Calculated properties

| Formula | System | Theory | Remark | Result |
|---|---|---|---|---|
| non-crystalline HfO2 with 6.7 surface OH groups per square nanometer | reaction C5H9O2* + H2O → tBuCOOH + OH* at a full inhibitor layer of pivalic acid (bound by tBuCOOH + OH* → C5H9O2* + H2O; 3.3 per nm²), surface cell area 1.19 nm², p = 10 Pa | transition-state theory on HSE06-D3(BJ)//r²SCAN+rVV10 | r2SCAN+rVV10 missed its lab check on layers' densities and losses; a higher saddle may lie on the way; one patch of a glass that a learned potential made | log10 of the back-reaction rate constant in s⁻¹ at 250 °C 10.9; log10 of the reaction probability at 250 °C -6.4 |
| amorphous Al2O3 with 7.2 OH per nm² | reaction O-H* + SiMe2(C2H4CF3)(NMe2) → O-SiMe2(C2H4CF3)* + HNMe2 (SiMe2(C2H4CF3)(NMe2) = (dimethylamino)dimethyl(3,3,3-trifluoropropyl)silane), 1.11 nm² cell, gas at 10 Pa | transition-state theory on rev-vdW-DF2//r²SCAN+rVV10 | not checked against measurements; one patch of a glass that a learned potential made; the slab has a lower form | Ea for desorption of the gaseous product (Arrhenius, 250 °C) 0.68 eV; log10 k_des (k_des in s⁻¹) for the gaseous product at 250 °C 10.5 |
| clean cobalt (0001) surface | reaction [C3H9O3Si]* + Ru(tmm)(CO)3 → [C3H9O3Si]Ru(tmm)(CO)2* + CO (Ru(tmm)(CO)3 = tricarbonyl(trimethylenemethane)ruthenium) at a full inhibitor layer of trimethoxy(propyl)silane (bound by Si(nPr)(OMe)3 → SiC6H15O3* + ½ H2; 1.4 per nm²), surface cell area 1.47 nm², p = 10 Pa | transition-state theory on r²SCAN+rVV10 | not checked against measurements; an upper limit; from a constrained structure, not a true saddle; the final products' energy is unknown; the true top may be higher; with estimated vibrations | log10 of the net rate per site in s⁻¹ at 150 °C, ignoring competing reactions -22.3; log10 of the net rate per site in s⁻¹ at 250 °C, ignoring competing reactions -18.3; log10 of the net rate per site in s⁻¹ at 350 °C, ignoring competing reactions -15.5 |
| bare Rh(111) | reaction MoO2Cl2 → MoOCl2* + O*, 0.99 nm² cell | optB88-vdW//r²SCAN+rVV10 | not checked against measurements; its electronic state is in doubt; r2SCAN+rVV10's magnetism here may be an artefact | energy of the adsorbed products relative to the separated reactants -1.44 eV |
| Ge(100) (2×1) reconstructed surface with every dimer atom capped by one H | aniline adsorbed, 1.28 nm² periodic slab model | r²SCAN+rVV10 | - | Δμz of the cell on adsorption, with z along the outward normal and positive meaning positive end outward 0.02 e Å; zero-point energy (ZPE) contribution to the adsorption energy 0.01 eV; harmonic-limit adsorption entropy at 250 °C, 1 bar -152 J/(mol K) |
| clean molybdenum (110) surface | H2 adsorbed on a full inhibitor layer of pyridine (bound by pyridine → C5H4N* + ½ H2; 4.6 per nm²), 1.54 nm² periodic slab model | r²SCAN+rVV10 | - | Δμz of the cell on adsorption, with z along the outward normal and positive meaning positive end outward -0.01 e Å; adsorption-induced change in work function, ΔW 0.02 eV; zero-point energy (ZPE) contribution to the adsorption energy 0.05 eV; harmonic-limit adsorption entropy at 250 °C, 1 bar -69 J/(mol K) |
| bare TiSi2 (C54) (001) | reaction HfCp(OMe)3 → C8H13HfO3* + H* (by C-H scission; HfCp(OMe)3 = (cyclopentadienyl)trimethoxohafnium), 1.57 nm² periodic slab model | rev-vdW-DF2//r²SCAN+rVV10 | not checked against measurements; other bonds change too; the slab has a lower form | energy of the adsorbed products relative to the separated reactants -2.93 eV |
| bare TiN(100) versus amorphous Si3N4 with 4.3 NH2 and 4.3 NH per nm² | initial uptake of bis(N,N'-diisopropylacetamidinato)manganese with no inhibitor, precursor at 10 Pa | transition-state theory on r²SCAN+rVV10 (no better than guessing on published processes) | this method missed its lab check on sticking probabilities; first steps on ideal surfaces, not a film's selectivity; one patch of a glass that a learned potential made; the limits are for a further step that takes 1 s or no time; the slab has a lower form; this approach missed its lab check on selectivity; uptake on Si3N4 may be too high; uptake on TiN(100) may be too high | lower limit of log10 of the uptake rate on TiN(100) over that on Si3N4 at 350 °C -0.6; upper bound on log10(r_TiN(100)/r_Si3N4) at 350 °C 1.4 |
| clean tungsten (110) surface | reaction Mo(NtBu)2(NMe2)2 → Mo(NtBu)2(NMe2)* + NMe2* (Mo(NtBu)2(NMe2)2 = bis(tert-butylimido)bis(dimethylamido)molybdenum) at a full inhibitor layer of aniline (bound by aniline → C6H6N* + ½ H2; 2.7 per nm²), 1.48 nm² periodic slab model | r²SCAN+rVV10 | - | Bader charge on the reacting W atom in the transition state 0.54 e; Bader charge on the reacting Mo atom in the transition state 2.02 e; Bader charge on the reacting N atom in the transition state -1.16 e |
| TiN(111) + 1 ML O (next-layer N sites) + 1/3 ML H (on O) | reaction Ru(cymene)(chd) → C16H21Ru* + H* (by C-H scission; Ru(cymene)(chd) = (1,3-cyclohexadiene)(p-cymene)ruthenium), 0.93 nm² periodic slab model | optB88-vdW//r²SCAN+rVV10 | r2SCAN+rVV10 missed its lab check on barriers; crowded by its periodic images | activation energy from the adsorbed state 2.96 eV; ΔETS (vs. separated reactants) 1.43 eV |
| non-crystalline SiO2 with 4.1 surface OH groups per square nanometer | reaction O-H* + Ru(EtCp)2 → O-Ru(EtCp)* + EtCpH (Ru(EtCp)2 = bis(ethylcyclopentadienyl)ruthenium) at a full inhibitor layer of (dimethylamino)dimethyl(3,3,3-trifluoropropyl)silane (bound by SiMe2(C2H4CF3)(NMe2) + H* → SiC5H10F3* + C2H7N; 2.1 per nm²), less one molecule per cell,, surface cell area 1.45 nm², p = 10 Pa | transition-state theory on ωB97M-V//r²SCAN+rVV10 | not checked against measurements; from a constrained structure, not a true saddle; one patch of a glass that a learned potential made; the slab has a lower form; with estimated vibrations | log10 of the net rate per site in s⁻¹ at 150 °C, ignoring competing reactions -23.4; log10 of the net rate per site in s⁻¹ at 250 °C, ignoring competing reactions -19.3; log10 of the net rate per site in s⁻¹ at 350 °C, ignoring competing reactions -16.7 |
| Ru(0001) precovered with one monolayer of H in threefold fcc hollows | reaction MoF6 → MoF5* + F*, surface cell area 1.01 nm², p = 10 Pa | transition-state theory on optB88-vdW//r²SCAN+rVV10 | r2SCAN+rVV10 missed its lab check on sticking probabilities; another reaction may be faster; the saddle may be that of another motion | log10 of the back-reaction rate constant in s⁻¹ at 250 °C 12.3 |
| clean platinum (111) surface | reaction C4H10O3P* + H2O → BuPO3H2 + OH* at a full inhibitor layer of butylphosphonic acid (bound by BuPO3H2 → PC4H10O3* + ½ H2; 4.8 per nm²), 1.67 nm² periodic slab model | RPBE//r²SCAN+rVV10 | r2SCAN+rVV10 missed its lab check on layers' densities and losses | energy of the adsorbed products relative to the separated reactants 1.08 eV |
| bare NiAl(110) | reaction [C4H9S]* + Ru(EtCp)2 → EtCp* + [C4H9S]Ru(EtCp) (Ru(EtCp)2 = bis(ethylcyclopentadienyl)ruthenium) at a full inhibitor layer of butanethiol (bound by BuSH → C4H9S* + ½ H2; 6.5 per nm²), 0.92 nm² cell, gas at 10 Pa | transition-state theory on optB88-vdW//r²SCAN+rVV10 | not checked against measurements; a surface atom is drawn up, over an unknown barrier; an inhibitor lifts off the surface, over an unknown barrier; crowded by its periodic images; from a constrained structure, not a true saddle; the final products' energy is unknown; with estimated vibrations | log10 of the net rate per site in s⁻¹ at 150 °C, ignoring competing reactions -41.4; log10 of the net rate per site in s⁻¹ at 250 °C, ignoring competing reactions -33.6; log10 of the net rate per site in s⁻¹ at 350 °C, ignoring competing reactions -28.2 |
| hydroxylated wurtzite ZnO(0001), with 5.6 bridging OH per nm² | reaction Mo(CO)6 → Mo(CO)5* + CO, 1.08 nm² cell, gas at 10 Pa | transition-state theory on ωB97M-V//r²SCAN+rVV10 | r2SCAN+rVV10 missed its lab check on sticking probabilities; the polar slab has an unscreened field | Arrhenius activation energy of the reaction from the adsorbed state at 250 °C 1.02 eV; log10[k(250 °C)/s⁻¹] for the adsorbed precursor state reacting 3.3; log10 of the back-reaction rate constant in s⁻¹ at 250 °C 4.3; log10 of the reaction probability at 250 °C -9.0 |
| Mo native oxide, modeled as a-MoO3 with 4.1 OH/nm² | reaction C2H3O2* + H2 → AcOH + H* at a full inhibitor layer of acetic acid (bound by AcOH + OH* → C2H3O2* + H2O; 4.1 per nm²), surface cell area 1.46 nm², p = 10 Pa | transition-state theory on ωB97M-V//r²SCAN+rVV10 | r2SCAN+rVV10 missed its lab check on layers' densities and losses; an upper limit; from a constrained structure, not a true saddle; one patch of a glass that a learned potential made; the loss may only thin the layer; the reference surface relaxed to a lower form; with estimated vibrations | log10 of the net rate per site in s⁻¹ at 150 °C, ignoring competing reactions -12.8; log10 of the net rate per site in s⁻¹ at 250 °C, ignoring competing reactions -9.6; log10 of the net rate per site in s⁻¹ at 350 °C, ignoring competing reactions -7.4; log10 of the net rate per site in s⁻¹ at 450 °C, ignoring competing reactions -5.8 |
| bare cubic TaN(100), distorted | reaction Ta(NMe2)5 → Ta(NMe2)4* + NMe2* (Ta(NMe2)5 = pentakis(dimethylamido)tantalum) at a full inhibitor layer of bis(dimethylamino)dimethylsilane (bound by SiMe2(NMe2)2 → SiC4H12N* + C2H6N*; 1.3 per nm²), less one molecule per cell,, 1.54 nm² cell | r²SCAN+rVV10 | not checked against measurements; from a constrained structure, not a true saddle; the ideal slab's distortion is peculiar to this cell | activation energy from the adsorbed state 0.03 eV |
| amorphous RuO2 film on Ru(0001) bearing 3.8 OH/nm² (model of the native oxide on Ru) | reaction C6H6N* + H2 → aniline + H* at a full inhibitor layer of aniline (bound by aniline + OH* → C6H6N* + H2O; 3.8 per nm²), surface cell area 1.57 nm², p = 10 Pa | transition-state theory on r²SCAN+rVV10 | this method missed its lab check on layers' densities and losses; its electronic state is in doubt; one patch of a glass that a learned potential made | log10 k_des (k_des in s⁻¹) for the gaseous product at 250 °C 0.3; log10 of the reaction probability at 250 °C -7.5 |
| Si(100)-(2×1), with one H on each dimer atom, carrying the product of Si-H* + MoCp2H2 → Si-MoH2(C5H5)* + CpH | reaction MoH2(C5H5)* + H2 → MoH3* + CpH, 1.18 nm² cell, gas at 10 Pa | transition-state theory on optB88-vdW//r²SCAN+rVV10 | not checked against measurements; the precursor's own reaction is doubtful | Ea for desorption of the gaseous product (Arrhenius, 250 °C) 2.59 eV; log10 k_des (k_des in s⁻¹) for the gaseous product at 250 °C -6.8 |
| non-crystalline TiO2 with 4.1 surface OH groups per square nanometer | TiCl4 adsorbed on a full inhibitor layer of acetylacetone (enol) (bound by Hacac + OH* → C5H7O2* + H2O; 2.0 per nm²), surface cell area 1.46 nm², p = 10 Pa | transition-state theory on optB88-vdW//r²SCAN+rVV10 | not checked against measurements; one patch of a glass that a learned potential made; with estimated vibrations | log10 θeq of the intact molecule at 250 °C, neglecting reactions -1.7 |
| Si0.5Ge0.5(100) terminated with OH on the Si atom and H on the Ge atom of every dimer, on alternate sides of the row | reaction Ge-H* + MoCl5 → Ge-MoCl4* + HCl at a full inhibitor layer of (dimethylamino)trimethylsilane (bound by SiMe3(NMe2) + H* → SiC3H9* + C2H7N; 3.3 per nm²), surface cell area 1.22 nm², p = 10 Pa | transition-state theory on rev-vdW-DF2//r²SCAN+rVV10 | not checked against measurements; an electron may have moved between the precursor and the surface; from a constrained structure, not a true saddle; one random arrangement of the alloy; the final products' energy is unknown; with estimated vibrations | log10 of the net rate per site in s⁻¹ at 250 °C, ignoring competing reactions -33.5; log10 of the net rate per site in s⁻¹ at 400 °C, ignoring competing reactions -26.1; log10 of the net rate per site in s⁻¹ at 550 °C, ignoring competing reactions -21.3 |
| hydroxylated (0001) surface of hexagonal La2O3 with 10.0 OH groups per nm² | reaction Ru(tmm)(CO)3 → RuC7H6O3* (in which the surface's O-H bond parts; Ru(tmm)(CO)3 = tricarbonyl(trimethylenemethane)ruthenium), surface cell area 1.20 nm², p = 10 Pa | transition-state theory on r²SCAN+rVV10 | this method missed its lab check on sticking probabilities; includes a rearrangement of the surface; the slab has a lower form; the surface has many forms, and lower ones may exist | Arrhenius activation energy of the reaction from the adsorbed state at 250 °C 0.54 eV; log10 of the attempt frequency for reaction from the adsorbed state in s⁻¹ at 250 °C 11.9; log10[k(250 °C)/s⁻¹] for the adsorbed precursor state reacting 6.6; log10 of the one-way (forward) rate per site in s⁻¹ at 250 °C, with no reverse reaction -0.1 |
| clean copper (111) surface | reaction Ru(EtCp)2 → C14H17Ru* + H* (by C-H scission; Ru(EtCp)2 = bis(ethylcyclopentadienyl)ruthenium) at a full inhibitor layer of butylsilane (bound by SiH3(nBu) → SiC4H11* + ½ H2; 6.1 per nm²), surface cell area 1.48 nm², p = 10 Pa | transition-state theory on optB88-vdW//r²SCAN+rVV10 | not checked against measurements; a surface atom is drawn up, over an unknown barrier; from a constrained structure, not a true saddle; the final products' energy is unknown; with estimated vibrations | log10 of the net rate per site in s⁻¹ at 150 °C, ignoring competing reactions -48.0; log10 of the net rate per site in s⁻¹ at 250 °C, ignoring competing reactions -39.0; log10 of the net rate per site in s⁻¹ at 350 °C, ignoring competing reactions -32.8 |
| bare CoSi2(111), ending in a Si-Co-Si trilayer | MoO2Cl2 adsorbed on a full inhibitor layer of (dimethylamino)trimethylsilane (bound by SiMe3(NMe2) → SiC5H14N* + H*; 2.7 per nm²), less one molecule per cell,, 1.10 nm² cell | r²SCAN+rVV10 | - | shortest chlorine–silicon distance, from the molecule to the surface 2.26 Å; shortest oxygen–silicon distance, from the molecule to the surface 1.71 Å; height of the precursor's Mo relative to the undisturbed layer's topmost non-H atom -3.9 Å; Bader net charge of the adsorbate -1.95 e |
| amorphous WO3 with 4.1 OH per nm² (a model of tungsten's native oxide) | tricarbonyl(1,3-cyclohexadiene)ruthenium adsorbed, 1.46 nm² cell | transition-state theory on r²SCAN+rVV10 | not checked against measurements; one patch of a glass that a learned potential made | molecular desorption activation energy from the local Arrhenius slope at 250 °C 0.68 eV; base-10 logarithm of the Arrhenius A factor for non-dissociative desorption in s⁻¹ at 250 °C 17.8; base-10 logarithm of the rate constant for desorption of the intact molecule in s⁻¹ at 150 °C 9.7; base-10 logarithm of the rate constant for desorption of the intact molecule in s⁻¹ at 250 °C 11.3; base-10 logarithm of the rate constant for desorption of the intact molecule in s⁻¹ at 350 °C 12.3; base-10 logarithm of the rate constant for desorption of the intact molecule in s⁻¹ at 450 °C 13.0 |
| AlN(0001), with NH2 on three in four of the top Al atoms and NH3 on the rest, carrying the product of N-H* + MoO2(acac)2 → N-MoO(OH)(acac)2* | reaction MoO(OH)(acac)2* + H2 → MoHO(OH)(acac)* + Hacac, 1.00 nm² cell | HSE06-D3(BJ)//r²SCAN+rVV10 | not checked against measurements; an unconfirmed saddle; the polar slab has an unscreened field; the precursor's own reaction is doubtful; the saddle covers only part of the step | ΔETS (vs. separated reactants) 0.76 eV |
| wurtzite CoO(0001) with 5.7 bridging OH per nm² (a model of cobalt's native oxide) | reaction C6H11O* + H2 → C6H12O + H* at a full inhibitor layer of 3-hexyne (bound by hexyne + H* → C6H11*; 2.8 per nm²), 1.40 nm² cell, gas at 10 Pa | transition-state theory on HSE06-D3(BJ)//r²SCAN+rVV10 | r2SCAN+rVV10 missed its lab check on layers' densities and losses | log10 of the net rate per site in s⁻¹ at 150 °C, ignoring competing reactions -13.1; log10 of the net rate per site in s⁻¹ at 250 °C, ignoring competing reactions -8.9; log10 of the net rate per site in s⁻¹ at 350 °C, ignoring competing reactions -6.1; log10 of the net rate per site in s⁻¹ at 450 °C, ignoring competing reactions -4.4 |
| clean NiSi(010) facet (space group No. 62 in the Pnma setting, shortest lattice vector b) | reaction [C6H5N]H* + Ru(EtCp)2 → [C6H5N]Ru(EtCp)* + EtCpH (Ru(EtCp)2 = bis(ethylcyclopentadienyl)ruthenium) at a full inhibitor layer of aniline (bound by aniline → C6H6N* + H*; 2.7 per nm²), less one molecule per cell,, 1.13 nm² periodic slab model | r²SCAN+rVV10 | not checked against measurements; from a constrained structure, not a true saddle; the slab has a lower form | ΔETS (vs. separated reactants) 2.87 eV |
| hydroxylated monoclinic ZrO2(-111), with 4.5 bridging OH per nm², carrying the product of O-H* + Ru(EtCp)(NC4H4) → O-Ru(EtCp)* + pyrrole | reaction Ru(EtCp)* + H2 → RuH* + EtCpH, surface cell area 1.33 nm², p = 10 Pa | transition-state theory on r²SCAN+rVV10 | not checked against measurements; a lower path may exist; the precursor's own reaction is doubtful; the products lie above the transition state; the saddle covers only an earlier part of the step; with estimated vibrations | log10 of the attempt frequency for reaction from the adsorbed state in s⁻¹ at 250 °C 11.7 |
| non-crystalline InGaZnO4 with 6.9 surface OH groups per square nanometer | (1-ethyl-1,4-cyclohexadiene)(ethylbenzene)ruthenium adsorbed, 1.16 nm² periodic slab model | transition-state theory on optB88-vdW//r²SCAN+rVV10 | not checked against measurements; crowded by its periodic images; one patch of a glass that a learned potential made; the slab has a lower form | molecular desorption activation energy from the local Arrhenius slope at 250 °C 1.27 eV; base-10 logarithm of the rate constant for desorption of the intact molecule in s⁻¹ at 150 °C 3.3; base-10 logarithm of the rate constant for desorption of the intact molecule in s⁻¹ at 250 °C 6.2; base-10 logarithm of the rate constant for desorption of the intact molecule in s⁻¹ at 350 °C 8.2; base-10 logarithm of the rate constant for desorption of the intact molecule in s⁻¹ at 450 °C 9.5 |
| Si3N4 (amorphous, 4.3 F and 4.3 NH per nm² of surface) | reaction Ru(EtCp)2 → Ru(EtCp)* + EtCp* (opening one of the surface's Si-N bonds; Ru(EtCp)2 = bis(ethylcyclopentadienyl)ruthenium), surface cell area 1.16 nm², p = 10 Pa | transition-state theory on ωB97M-V//r²SCAN+rVV10 | r2SCAN+rVV10 missed its lab check on sticking probabilities; crowded by its periodic images; its edge-sharing tetrahedra may be unusually reactive; one patch of a glass that a learned potential made; the product can fall back, so it assumes a further step that takes 1 s; the slab has a lower form; with estimated vibrations | log10 of the net rate per site in s⁻¹ at 150 °C, ignoring competing reactions -36.1; log10 of the net rate per site in s⁻¹ at 250 °C, ignoring competing reactions -31.8; log10 of the net rate per site in s⁻¹ at 350 °C, ignoring competing reactions -28.9; log10 of the net rate per site in s⁻¹ at 450 °C, ignoring competing reactions -26.8 |